Relaxed structures from a DFT study of Ga on Al's site at the perfect basal screw dislocation in AlN (P63mc)

They can include metastable forms and reference structures, such as a clean host or a free molecule. Learned potentials proposed many of the starting structures, and made any amorphous part.

The defect in the dipole's cell (Al287GaN288, charge -1, net moment 1 μB), relaxed in r2SCAN:
576
Lattice="16.2484 -14.9327 1.5532 16.1962 14.9327 -1.5536 0 0 12.4276" pbc="T T T"
N 22.726 7.169 -0.669
Al 10.132 7.751 -0.586
Al 20.935 7.767 -0.486
N 20.938 9.668 -0.46
N 20.926 4.716 -0.387
Al 11.942 5.277 -0.384
N 11.93 7.17 -0.434
N 17.321 7.186 -0.371
Al 15.527 7.77 -0.36
N 15.529 9.665 -0.359
Al 11.933 10.239 -0.441
Al 17.323 10.257 -0.357
N 15.533 4.692 -0.283
Al 17.325 5.289 -0.298
N 17.322 12.153 -0.287
Al 15.528 12.742 -0.26
N 11.927 2.188 -0.164
Al 20.915 2.813 -0.24
N 17.319 2.206 -0.13
Al 15.531 2.794 -0.137
N 15.562 -0.292 0.117
Al 17.351 0.308 0.091
N 20.954 -0.303 0.18
Al 11.96 0.287 0.157
N 3.774 2.198 0.184
Al 29.057 2.795 0.178
N 17.356 -2.778 0.291
Al 15.565 -2.19 0.264
N 10.201 -0.311 0.349
Al 22.727 0.326 0.283
N 25.42 2.186 0.341
N 11.965 -2.798 0.355
Al 20.971 -2.198 0.393
Al 10.178 -2.197 0.498
Al 7.441 2.785 0.521
N 10.165 -5.271 0.616
N 7.438 4.679 0.587
Al 25.45 5.273 0.589
Al 22.76 -4.691 0.652
N 22.744 -2.811 0.653
Al 6.536 -4.678 0.922
Al 23.644 7.76 0.857
N 26.391 -5.293 0.953
N 6.522 -2.776 0.956
Al 23.673 2.801 1.018
N 23.668 4.701 0.956
Al 9.225 5.265 0.958
N 9.215 7.159 0.951
Al 26.402 -2.206 1.077
N 20.018 7.192 1.084
Al 12.833 7.764 1.128
N 12.838 9.654 1.12
Al 20.024 10.253 1.109
N 28.193 -2.805 1.211
Al 4.731 -2.204 1.169
N 9.177 2.182 1.236
N 12.844 4.685 1.196
Al 20.021 5.296 1.166
N 14.628 7.178 1.194
Al 18.224 7.774 1.173
N 18.227 9.67 1.187
Al 14.628 10.252 1.196
N 26.448 -0.322 1.259
Al 6.481 0.32 1.303
N 18.226 4.704 1.262
Al 14.635 5.282 1.255
N 14.632 12.147 1.279
Al 18.224 12.74 1.274
N 4.72 -0.305 1.373
N 31.78 -0.293 1.441
Al 28.19 0.292 1.418
N 14.625 2.197 1.434
N 19.99 2.206 1.356
Al 12.838 2.791 1.375
Al 18.217 2.803 1.401
Al 1.119 0.301 1.462
N 14.654 -12.733 1.671
Al 18.241 -12.135 1.699
N 12.876 -0.302 1.726
N 18.252 -0.29 1.672
Al 14.655 0.297 1.651
Al 20.04 0.315 1.68
N 28.161 2.196 1.724
N 18.258 -10.237 1.841
Al 14.665 -9.65 1.849
N 14.663 -2.785 1.834
Al 18.261 -2.187 1.837
Al 4.682 2.804 1.781
N 12.875 -10.24 1.909
Al 20.049 -9.642 1.932
N 14.661 -7.753 1.914
Al 18.257 -7.159 1.934
N 18.26 -5.265 1.924
Al 14.664 -4.681 1.914
N 20.047 -2.781 1.948
Al 12.871 -2.198 1.879
Al 9.223 0.269 1.895
N 6.436 2.172 1.941
Al 26.379 2.798 1.886
N 20.05 -7.751 2.025
Al 12.865 -7.167 1.981
N 12.87 -5.273 1.994
Al 20.058 -4.675 2.003
N 23.735 -0.298 2.044
N 9.239 -2.779 2.096
N 26.384 4.692 2.099
Al 6.505 5.267 2.13
N 9.245 -7.755 2.16
Al 23.671 -7.177 2.25
N 23.68 -5.283 2.227
Al 9.25 -4.682 2.185
Al 23.681 -2.181 2.202
N 22.725 7.183 2.437
N 7.456 -5.265 2.451
Al 25.471 -4.686 2.485
Al 7.456 -2.193 2.497
Al 22.728 5.28 2.511
Al 10.129 7.76 2.519
N 25.465 -2.793 2.586
N 10.154 4.677 2.558
Al 20.931 7.771 2.618
N 20.936 9.671 2.645
N 3.819 -2.783 2.723
N 7.503 -0.298 2.709
N 22.66 2.189 2.698
N 20.928 4.717 2.72
Al 11.94 5.28 2.722
N 11.926 7.174 2.673
N 17.321 7.187 2.735
Al 15.527 7.771 2.746
N 15.53 9.666 2.749
Al 11.929 10.245 2.665
Al 17.324 10.257 2.749
Al 29.086 -2.195 2.791
Al 25.44 0.275 2.797
Al 10.151 2.792 2.779
N 15.532 4.693 2.824
Al 17.325 5.291 2.806
N 17.322 12.153 2.82
Al 15.528 12.742 2.848
N 11.926 2.188 2.943
Al 20.909 2.814 2.862
N 2.025 -0.294 2.99
N 29.103 -0.3 2.954
Al 3.807 0.308 2.975
Al 30.875 0.299 3.016
N 17.311 2.205 2.978
Al 15.526 2.795 2.971
N 17.344 -12.733 3.228
Al 15.555 -12.138 3.24
N 15.559 -0.293 3.223
Al 17.346 0.307 3.197
N 20.942 -0.294 3.294
Al 11.959 0.287 3.263
N 3.774 2.198 3.292
Al 29.065 2.797 3.288
N 15.567 -10.24 3.387
Al 17.357 -9.645 3.402
N 17.354 -2.779 3.399
Al 15.563 -2.19 3.371
Al 22.705 0.343 3.408
N 25.408 2.2 3.428
N 20.957 -10.232 3.485
Al 11.971 -9.647 3.489
N 17.356 -7.751 3.478
N 11.959 -7.749 3.542
Al 15.562 -7.162 3.468
N 15.565 -5.267 3.469
Al 17.36 -4.674 3.468
N 11.966 -2.796 3.461
Al 20.961 -2.19 3.502
N 10.201 -0.31 3.455
Al 20.961 -7.164 3.595
N 20.966 -5.268 3.575
Al 11.964 -4.689 3.554
Al 10.179 -2.196 3.604
Al 7.442 2.785 3.629
Al 10.161 -7.166 3.696
N 10.167 -5.266 3.723
N 22.746 -2.778 3.739
N 7.439 4.679 3.694
Al 25.451 5.283 3.693
N 22.752 -7.769 3.776
Al 22.761 -4.671 3.751
Al 6.535 -4.673 4.029
N 23.664 4.709 4.048
Al 23.645 7.774 3.963
N 26.384 -5.279 4.055
N 6.522 -2.773 4.062
Al 23.664 2.811 4.105
Al 9.224 5.269 4.064
N 9.213 7.166 4.056
Al 26.393 -2.188 4.181
N 20.016 7.195 4.187
Al 12.831 7.767 4.234
N 12.835 9.659 4.225
Al 20.023 10.256 4.215
N 28.183 -2.797 4.316
Al 4.731 -2.201 4.276
N 26.42 -0.303 4.344
N 9.177 2.182 4.344
N 12.842 4.686 4.302
Al 20.018 5.299 4.272
N 14.626 7.18 4.3
Al 18.223 7.776 4.279
N 18.226 9.672 4.293
Al 14.626 10.254 4.303
Al 6.481 0.32 4.41
N 18.223 4.706 4.367
Al 14.632 5.284 4.361
N 14.628 12.149 4.385
Al 18.224 12.741 4.381
N 4.72 -0.303 4.48
Al 28.176 0.296 4.519
N 14.62 2.197 4.54
N 19.988 2.214 4.459
Al 12.835 2.792 4.482
Al 18.212 2.806 4.507
N 31.781 -0.293 4.55
Al 1.12 0.303 4.57
N 14.658 -12.733 4.779
Al 18.242 -12.135 4.806
N 12.873 -0.302 4.832
N 18.246 -0.288 4.778
Al 14.651 0.297 4.757
Al 20.029 0.324 4.791
N 28.154 2.199 4.826
N 18.258 -10.236 4.948
N 14.662 -2.785 4.941
Al 18.257 -2.186 4.945
Al 4.682 2.805 4.888
N 12.88 -10.239 5.016
Al 14.668 -9.648 4.956
Al 20.049 -9.641 5.038
N 14.663 -7.752 5.021
Al 18.257 -7.159 5.041
N 18.26 -5.265 5.031
Al 14.664 -4.68 5.022
Al 12.87 -2.198 4.987
Al 9.223 0.268 5.003
N 6.436 2.172 5.048
Al 26.374 2.806 4.985
N 20.05 -7.75 5.13
Al 12.867 -7.164 5.088
N 12.871 -5.271 5.101
Al 20.057 -4.673 5.111
N 20.045 -2.779 5.054
N 23.723 -0.29 5.098
N 9.24 -2.775 5.202
N 26.385 4.699 5.198
Al 6.505 5.269 5.237
N 9.244 -7.747 5.265
N 23.677 -5.271 5.329
Al 9.251 -4.676 5.291
Al 23.675 -2.176 5.304
Al 23.669 -7.169 5.355
N 22.721 7.199 5.536
N 7.457 -5.256 5.557
Al 25.469 -4.675 5.591
Al 7.455 -2.193 5.605
Al 22.726 5.303 5.605
Al 10.128 7.764 5.625
N 25.46 -2.78 5.69
N 22.661 2.198 5.741
N 10.154 4.677 5.663
Al 20.928 7.779 5.722
N 3.819 -2.78 5.83
N 7.503 -0.297 5.816
N 20.928 4.727 5.825
Al 11.939 5.281 5.829
N 11.925 7.176 5.78
N 17.319 7.189 5.84
N 20.934 9.676 5.75
Al 11.927 10.249 5.771
Al 29.081 -2.191 5.897
Al 25.432 0.285 5.905
Al 10.15 2.792 5.886
N 15.528 4.694 5.928
Al 17.319 5.294 5.911
Al 15.525 7.773 5.852
N 15.529 9.667 5.854
Al 17.323 10.259 5.855
N 17.321 12.155 5.925
Al 20.909 2.824 5.965
Al 15.527 12.744 5.954
N 2.026 -0.293 6.097
N 29.093 -0.296 6.055
Al 3.807 0.308 6.083
Al 30.87 0.3 6.121
N 11.925 2.188 6.051
N 17.301 2.205 6.079
Al 15.52 2.797 6.075
N 17.345 -12.732 6.336
Al 15.556 -12.138 6.349
N 15.552 -0.294 6.329
Al 17.336 0.308 6.301
N 20.942 -0.285 6.391
Al 11.959 0.287 6.371
N 3.774 2.199 6.399
Al 29.059 2.798 6.394
N 15.567 -10.24 6.495
Al 17.357 -9.645 6.509
N 17.352 -2.781 6.505
Al 15.562 -2.191 6.479
Al 22.706 0.359 6.491
N 25.4 2.209 6.518
N 20.957 -10.231 6.591
Al 11.973 -9.644 6.594
N 17.357 -7.751 6.585
N 11.961 -7.746 6.648
Al 15.562 -7.162 6.576
N 15.564 -5.268 6.577
Al 17.359 -4.675 6.575
N 11.966 -2.795 6.569
Al 20.958 -2.185 6.61
N 10.201 -0.311 6.564
Al 20.961 -7.165 6.701
N 20.966 -5.272 6.68
Al 11.965 -4.687 6.662
Al 10.178 -2.197 6.713
Al 7.441 2.785 6.735
Al 10.163 -7.159 6.802
N 10.168 -5.261 6.829
N 22.741 -2.776 6.84
N 7.438 4.679 6.8
Al 25.459 5.298 6.794
N 22.753 -7.767 6.881
Al 22.758 -4.669 6.857
Al 6.536 -4.676 7.139
Al 23.653 2.869 7.145
N 23.68 4.754 7.12
Al 23.641 7.755 7.078
N 26.382 -5.274 7.159
N 6.522 -2.774 7.17
Al 9.223 5.268 7.17
N 9.212 7.164 7.16
Al 26.389 -2.178 7.29
N 20.012 7.206 7.289
Al 12.832 7.767 7.34
N 12.837 9.658 7.329
Al 20.024 10.251 7.325
N 28.179 -2.793 7.422
Al 4.731 -2.203 7.384
N 26.416 -0.294 7.448
N 12.843 4.685 7.409
Al 20.007 5.315 7.373
N 14.627 7.18 7.407
Al 18.22 7.779 7.386
N 18.224 9.674 7.4
Al 14.627 10.255 7.409
Al 6.481 0.319 7.518
N 9.177 2.182 7.451
N 19.964 2.214 7.545
N 18.215 4.71 7.468
Al 14.634 5.284 7.469
N 14.63 12.149 7.49
Al 18.224 12.74 7.488
N 4.72 -0.304 7.587
Al 28.171 0.299 7.626
Al 12.836 2.791 7.59
Al 18.199 2.81 7.606
N 31.78 -0.292 7.654
Al 1.119 0.302 7.676
N 14.623 2.198 7.65
N 14.654 -12.732 7.885
Al 18.242 -12.134 7.913
N 12.874 -0.302 7.941
N 18.233 -0.291 7.876
Al 14.653 0.297 7.867
Al 20.012 0.327 7.883
N 28.15 2.201 7.93
N 14.663 -2.785 8.049
Al 4.682 2.804 7.995
N 12.876 -10.238 8.123
N 18.258 -10.236 8.056
Al 14.666 -9.648 8.064
Al 20.049 -9.641 8.145
N 14.662 -7.752 8.128
Al 18.257 -7.16 8.148
N 18.258 -5.268 8.138
Al 14.664 -4.68 8.13
Al 12.871 -2.198 8.095
Al 18.259 -2.188 8.05
N 23.732 -0.284 8.136
Al 9.223 0.268 8.11
Al 26.363 2.802 8.089
N 20.05 -7.749 8.237
Al 12.866 -7.165 8.197
N 12.87 -5.272 8.209
Al 20.056 -4.679 8.215
N 20.043 -2.792 8.155
N 6.436 2.171 8.155
N 9.239 -2.78 8.311
N 26.375 4.695 8.305
Al 6.505 5.268 8.343
N 9.251 -7.736 8.369
N 23.676 -5.27 8.434
Al 9.249 -4.684 8.401
Al 23.669 -2.166 8.409
Al 23.669 -7.168 8.461
N 7.454 -5.266 8.667
Al 25.468 -4.673 8.697
Al 7.455 -2.195 8.713
N 22.638 2.433 8.692
Al 22.723 5.224 8.722
N 22.724 7.158 8.651
Al 10.131 7.756 8.727
N 25.457 -2.777 8.797
N 10.154 4.678 8.77
Al 20.934 7.757 8.833
N 3.819 -2.783 8.938
N 7.503 -0.299 8.924
N 20.888 4.76 8.931
Al 11.941 5.279 8.936
N 11.928 7.172 8.886
N 17.321 7.189 8.949
N 20.936 9.664 8.858
Al 11.93 10.246 8.876
Al 29.083 -2.19 9.002
Al 25.412 0.297 9.021
Al 10.151 2.792 8.992
Al 20.886 2.865 9.026
N 15.532 4.693 9.037
Al 17.325 5.292 9.021
Al 15.527 7.772 8.96
N 15.529 9.666 8.961
Al 17.322 10.259 8.963
N 17.321 12.154 9.033
Al 15.527 12.743 9.06
N 2.025 -0.294 9.203
N 29.099 -0.295 9.157
Al 3.807 0.307 9.19
Al 30.872 0.301 9.226
N 11.926 2.188 9.158
N 17.314 2.206 9.193
Al 15.528 2.795 9.186
N 17.343 -12.732 9.443
N 15.559 -0.292 9.439
Al 17.348 0.306 9.413
Al 15.553 -12.138 9.456
N 20.876 -0.321 9.462
Al 11.96 0.286 9.479
N 3.774 2.198 9.506
Al 29.053 2.796 9.501
N 15.566 -10.24 9.602
Al 17.356 -9.646 9.617
N 17.356 -2.778 9.614
Al 15.564 -2.19 9.586
Ga 22.688 0.411 9.61
N 25.415 2.196 9.628
N 20.957 -10.232 9.698
Al 11.965 -9.649 9.704
N 17.356 -7.752 9.693
Al 15.562 -7.162 9.683
N 15.565 -5.267 9.684
Al 17.36 -4.673 9.683
N 11.966 -2.797 9.676
Al 20.96 -2.196 9.711
N 10.201 -0.312 9.67
N 11.959 -7.75 9.757
Al 20.962 -7.164 9.809
N 20.967 -5.269 9.788
Al 11.963 -4.69 9.77
Al 10.178 -2.199 9.82
Al 7.441 2.785 9.842
Al 10.159 -7.169 9.915
N 10.167 -5.268 9.94
N 7.439 4.679 9.907
Al 25.433 5.258 9.912
N 22.753 -7.768 9.987
Al 22.762 -4.664 9.964
N 22.753 -2.768 9.958
Al 6.534 -4.68 10.245
Al 23.639 7.75 10.177
N 26.389 -5.287 10.257
N 6.522 -2.777 10.278
Al 23.617 2.706 10.259
N 23.658 4.663 10.275
Al 9.224 5.267 10.277
N 9.215 7.164 10.268
Al 26.393 -2.189 10.4
N 20.014 7.203 10.41
Al 12.833 7.764 10.447
N 12.837 9.654 10.437
Al 20.025 10.248 10.43
N 28.188 -2.797 10.526
Al 4.731 -2.204 10.491
N 26.431 -0.305 10.547
N 12.845 4.684 10.516
Al 20.012 5.309 10.495
N 14.628 7.178 10.514
Al 18.222 7.778 10.496
N 18.225 9.673 10.508
Al 14.627 10.253 10.516
Al 6.481 0.319 10.624
N 9.177 2.182 10.557
N 18.221 4.705 10.583
Al 14.636 5.282 10.576
N 14.632 12.147 10.598
Al 18.225 12.738 10.595
N 4.72 -0.305 10.694
Al 28.178 0.296 10.727
N 20.013 2.219 10.658
Al 12.838 2.79 10.697
Al 18.227 2.804 10.718
N 31.779 -0.292 10.761
Al 1.119 0.301 10.783
N 14.625 2.197 10.757
N 14.652 -12.732 10.992
Al 18.241 -12.135 11.02
N 12.876 -0.302 11.047
N 18.254 -0.284 10.994
Al 14.656 0.297 10.974
Al 20.051 0.324 10.993
N 28.148 2.198 11.042
Al 4.682 2.804 11.101
N 12.874 -10.24 11.23
N 18.258 -10.237 11.162
Al 14.664 -9.65 11.171
N 14.662 -7.753 11.235
N 18.26 -5.267 11.245
Al 14.664 -4.681 11.236
N 14.663 -2.785 11.156
Al 12.871 -2.198 11.201
Al 18.265 -2.183 11.158
Al 9.223 0.268 11.216
Al 26.353 2.79 11.204
Al 20.049 -9.642 11.252
N 20.05 -7.751 11.343
Al 12.865 -7.168 11.304
Al 18.257 -7.16 11.255
N 12.871 -5.274 11.316
Al 20.058 -4.678 11.325
N 20.049 -2.786 11.269
N 6.436 2.172 11.261
N 9.238 -2.78 11.418
N 26.377 4.685 11.42
N 9.241 -7.763 11.48
N 23.679 -5.276 11.542
Al 9.247 -4.683 11.507
N 23.86 -0.421 11.534
Al 6.505 5.267 11.45
Al 23.669 -7.173 11.566
Al 23.712 -2.233 11.564
N 7.454 -5.271 11.772
Al 25.485 -4.706 11.806
Al 7.455 -2.194 11.819
Al 22.735 5.255 11.829
N 25.501 -2.835 11.909
N 10.155 4.677 11.877
N 3.82 -2.786 12.044
N 7.503 -0.298 12.03
Al 29.084 -2.195 12.109
N 22.654 2.187 12.062
Al 10.151 2.792 12.099
Al 25.478 0.251 12.153
N 2.026 -0.295 12.31
N 29.097 -0.299 12.267
Al 3.807 0.307 12.296
Al 30.872 0.299 12.333
N 17.343 -12.733 12.549
Al 15.553 -12.139 12.561
N 15.566 -10.241 12.708
Al 17.356 -9.646 12.723
N 20.957 -10.232 12.805
Al 11.963 -9.652 12.81
N 17.357 -7.751 12.8
Al 15.562 -7.163 12.789
N 15.566 -5.268 12.79
Al 17.36 -4.674 12.788
N 11.957 -7.753 12.863
Al 20.959 -7.169 12.916
N 20.963 -5.277 12.896
Al 11.962 -4.691 12.876
Al 10.156 -7.173 13.016
N 22.754 -7.769 13.095
